Within r2SCAN meta-GGA, the (100) surface of CaIr2SiGe (space group P4/nmm) (6.2 Å film) is found to have a surface energy of 1.42 J/m2.

Within r2SCAN meta-GGA, the (010) surface of CsGaCl3 (space group P-1) (13.3 Å film) (remark: doubtful: it includes the strain energy of another functional's geometry) is found to have a surface energy of 0.12 J/m2.

Within r²SCAN+rVV10, the trigonal beryllium zinc telluride BeZnTe2 (11-20) surface (space group P3m1) (6.2 Å film) is found to have a surface energy of 0.44 J/m2.

the tetragonal Ca-Mg-In compound CaMgIn (100) surface (space group P4/nmm) (4.4 Å film) was studied in BEEF-vdW, where its surface energy equals 0.70 J/m2.

Within HSE06 hybrid DFT, the orthorhombic thallium indium iodide TlIn4I5 (100) surface (space group Immm) (7.2 Å film) is found to have a surface energy of 0.14 J/m2.

Within DFT (PBEsol), the monoclinic Co-Pt compound Co5Pt2 (001) surface (space group C2/m) (17.1 Å film) is found to have a surface energy of 2.56 J/m2.

The (100) surface of CaRuAsF (space group P4/nmm) (8.1 Å film) was studied in PET-MAD-S 1.6 (machine-learned potential), where its surface energy equals 1.34 J/m2.

Within DFT (PBEsol), the (100) surface of Zr2Nb (space group P4/nmm) (8.3 Å film) is found to have a surface energy of 1.94 J/m2.

Within HSE06 hybrid DFT, the orthorhombic Ca-Sc-Ni-Al compound CaScNi2Al4 (010) surface (space group Amm2) (8.0 Å film) (remark: doubtful: it includes the strain energy of another functional's geometry) is found to have a surface energy of 1.58 J/m2.

the monoclinic lead tin selenide Pb4SnSe5 (100) surface (space group C2/m) (12.4 Å film) was studied in DFT (PBEsol), where its surface energy equals 0.43 J/m2.

Within DFT (PBEsol), the rhombohedral Ba4SiGe (11-20) surface (space group R-3m) (11.1 Å film) is found to have a surface energy of 0.48 J/m2.

the tetragonal Mg-Pt-Al compound MgPt2Al (100) surface (space group I4/mmm) (4.1 Å film) was studied in DFT (PBEsol), where its surface energy equals 1.51 J/m2.

The (11-20) surface of RbMoTeO6 (space group P312) (5.3 Å film) was studied in PET-MAD-S 1.6 (machine-learned potential), where its surface energy equals 0.37 J/m2.

Within optPBE-vdW, the trigonal Pb6STe5 (10-10) surface (space group P-3m1) (3.9 Å film) (remark: doubtful: it includes the strain energy of another functional's geometry) is found to have a surface energy of 0.49 J/m2.

Within DFT-LDA, the (110) surface of Mg2NiCu (space group Fm-3m) (8.7 Å film) is found to have a surface energy of 1.49 J/m2.

the cubic lithium calcium cobalt hydride LiCaCoH6 (110) surface (space group F-43m) (7.1 Å film) was studied in MACE-MPA-0+D3(BJ) (machine-learned potential), where its surface energy equals 0.88 J/m2.

The (001) surface of Pt2Cu13 (space group P-1) (10.9 Å film) was studied in EAM (force field), where its surface energy equals 1.88 J/m2.

Within HSE06 hybrid DFT, the cubic Zr-Ru-Ni-In compound ZrRuNiIn (110) surface (space group F-43m) (9.0 Å film) (remark: doubtful: it includes the strain energy of another functional's geometry) is found to have a surface energy of 1.61 J/m2.

the rhombohedral Fe-Co-Ni compound FeCo3Ni3 (11-20) surface (space group R3m) (6.1 Å film) was studied in MACE-MPA-0 (machine-learned potential), where its surface energy equals 2.49 J/m2.

the GdFeO3-type BiMnO3 (001) surface (8.1 Å film) was studied in DFT (PBEsol), where its surface energy equals 0.73 J/m2.

Within SevenNet-0 (machine-learned potential), the (001) surface of CuZn2P2O8 (space group P-1) (18.4 Å film) is found to have a surface energy of 0.22 J/m2.

the orthorhombic yttrium silver silicide YAgSi (100) surface (space group Pnma) (14.1 Å film) was studied in PET-MAD-S 1.6 (machine-learned potential), where its surface energy equals 1.56 J/m2.

Within WC, the (001) surface of SrSeO3 (space group P21/m) (12.5 Å film) (remark: doubtful: it includes the strain energy of another functional's geometry) is found to have a surface energy of 0.35 J/m2.

Within r²SCAN+SOC, the monoclinic scandium tin telluride Sc5SnTe5 (100) surface (space group C2/m) (6.1 Å film) (remark: doubtful: it includes the strain energy of another functional's geometry) is found to have a surface energy of 1.08 J/m2.

Within HSE06 hybrid DFT, the (100) surface of Ba2InO3F (space group P4/nmm) (8.3 Å film) is found to have a surface energy of 0.68 J/m2.

Within HSE06 hybrid DFT, the monoclinic AgAsO3 (110) surface (space group C2/m) (16.3 Å film) (remark: doubtful: it includes the strain energy of another functional's geometry) is found to have a surface energy of 0.50 J/m2.

the orthorhombic Ta-Ru-Ni compound Ta5Ru6Ni (001) surface (space group Immm) (6.4 Å film) was studied in DFT (PBEsol), where its surface energy equals 2.88 J/m2.

the monoclinic Sr2O5I (001) surface (space group C2) (5.6 Å film) was studied in MACE-MPA-0 (machine-learned potential), where its surface energy equals 0.54 J/m2.

the orthorhombic BiAsS3 (010) surface (space group Pnma) (7.5 Å film) was studied in HSE06 hybrid DFT (remark: doubtful: it includes the strain energy of another functional's geometry), where its surface energy equals 0.18 J/m2.

Within DFT-LDA, the (110) surface of MgAgBi (space group F-43m) (11.7 Å film) (remark: doubtful: it includes the strain energy of another functional's geometry) is found to have a surface energy of 0.69 J/m2.

Within DFT-LDA, the (101) surface of ScMo2Al4 (space group I4/mmm) (12.3 Å film) (remark: doubtful: it includes the strain energy of another functional's geometry) is found to have a surface energy of 2.02 J/m2.

the orthorhombic perovskite CdSnO3 (100) surface (11.2 Å film) was studied in r2SCAN meta-GGA, where its surface energy equals 1.36 J/m2.